Formula  System  Method  Remark  Result
bare (100) surface of TiN  ordered monolayer of the phosphonic acid C11H26NO3P (R-PO(OH)2 → RPO3H* + ½ H2, R = 11-aminoundecyl)  optB88-vdW on rev-vdW-DF2 geometries  this kind of calculation missed its lab check  packing density with the lowest energy per molecule among 3.2, 3.74 and 4.48 4.48 molecules/nm²
bare Ti(0001)  ordered monolayer of the thiol C12H26S (R-SH → RS* + ½ H2, R = dodecyl)  optB88-vdW on rev-vdW-DF2 geometries  this kind of calculation missed its lab check; r2SCAN+rVV10's magnetism here may be an artefact; at one density or more, without spin, though the layer may be magnetic  packing density with the lowest energy per molecule among 3.85, 4.49 and 5.39 3.85 molecules/nm²
bare m-ZrO2(-111) surface  ordered monolayer of the thiol C12H23F3S (R-SH → RS* + H*, R = 12,12,12-trifluorododecyl, H* on a surface anion)  rev-vdW-DF2  this kind of calculation missed its lab check; at one density or more, protons moved, so the layer isn't quite the equation's product  surface coverage giving the lowest energy per molecule, out of 2.25 and 4.51 2.25 molecules/nm²
bare CoSi2(111), ending in a Si-Co-Si trilayer  ordered monolayer of the phosphonic acid C18H39O3P (R-PO(OH)2 → RPO3H* + ½ H2, R = octadecyl)  BEEF-vdW on rev-vdW-DF2 geometries  this kind of calculation missed its lab check; at one density or more, a proton has passed between the heads, so the equation gives their average form; at one density or more, includes a rearrangement of the surface  surface coverage giving the lowest energy per molecule, out of 3.28 and 4.1 4.10 molecules/nm²
bare GaN(10-10)  ordered monolayer of the carboxylic acid C9H18O2 (R-COOH → RCOO* + H*, R = octyl, H* on a surface anion)  BEEF-vdW on rev-vdW-DF2 geometries  this kind of calculation missed its lab check  packing density with the lowest energy per molecule among 2.43, 3.04 and 4.06 3.04 molecules/nm²
rutile GeO2, clean (110) surface  ordered monolayer of the carboxylic acid C9H18O2 (R-COOH → RCOO* + H*, R = octyl, H* on a surface anion)  BEEF-vdW on rev-vdW-DF2 geometries  this kind of calculation missed its lab check; sensitive to the slab's thickness; at one density or more, protons moved, so the layer isn't quite the equation's product  packing density with the lowest energy per molecule among 2.8, 3.74 and 4.2 3.74 molecules/nm²
rutile SnO2, clean (110) surface  ordered monolayer of the alcohol C8H18O (R-OH → RO* + H*, R = octyl, H* on a surface anion)  r2SCAN+rVV10 on rev-vdW-DF2 geometries  this kind of calculation missed its lab check; sensitive to the slab's thickness; at one density or more, protons moved, so the layer isn't quite the equation's product  packing density with the lowest energy per molecule among 2.33, 3.11 and 4.66 2.33 molecules/nm²
α-Al2O3 (surface orientation (1-102), no adsorbates)  ordered monolayer of the amine C6H7N (R-NH2 → RNH2*, R = phenyl)  r2SCAN+rVV10 on rev-vdW-DF2 geometries  this kind of calculation missed its lab check  surface coverage giving the lowest energy per molecule, out of 2.74 and 4.11 2.74 molecules/nm²
bare rutile TiO2(110)  ordered monolayer of the phosphonic acid C2H7O3P (R-PO(OH)2 → RPO3H* + H*, R = ethyl, H* on a surface anion)  optB88-vdW on rev-vdW-DF2 geometries  this kind of calculation missed its lab check; sensitive to the slab's thickness; at one density or more, not every molecule is bonded to the surface; at one density or more, a proton has passed between the heads, so the equation gives their average form; at one density or more, protons moved, so the layer isn't quite the equation's product  packing density with the lowest energy per molecule among 2.61, 3.49 and 5.23 2.61 molecules/nm²
clean θ-TaN(0001) (Ta-terminated)  ordered monolayer of the thiol C6H6S (R-SH → RS* + ½ H2, R = phenyl)  rev-vdW-DF2  this kind of calculation missed its lab check; at one density or more, a ring has leant over, and binds through its carbons  packing density with the lowest energy per molecule among 3.36, 3.84 and 4.48 3.36 molecules/nm²